First-principles data

compound & space group & system & functional & density of states within about 0.2 eV of the Fermi level [states/eV per atom] \\
\hline
B1 Rh6 Sc2 & Fm$\bar{3}$m & (111) face, 18.3 Å thin film & HSEsol & 0.546 \\
Ca5 Sr1 Zn6 & Cmmm & (010) face, 7.8 Å thin film & rev-vdW-DF2 & 0.900 \\